DFT results

Crystal	Space group	Case	Theory	Substitutional energy [eV]
HgZn2Te3	C2	point defect Ga(Hg), 1 of 4 replaced	PBEsol	0.39
Zr3AlCN	P-3m1	Ta substituting for Zr (next to 3 C), 1 in 18	HSE06	0.00